Calculated properties

Compound & Symmetry & Case & Method & C$_Q$(²⁵Mg) [MHz] & ∫(ρ↑ − ρ↓) dV over the atom's Voronoi cell [electrons] \\
\hline
magnesium monoxide (MgO) & Fm$\bar{3}$m & B–F defect pair ($\mathrm{B_{Mg}}$–$\mathrm{F_{O}}$), charge -1, spin 1/2, about Cs symmetry, nucleus: Mg with 5 O at 2.02 to 2.42 Å and 1 B at 2.25 Å, 2.25 Å from the atom with the most spin & DD-PBE0 on HSE06 geometries & -11.6 & 0.083 \\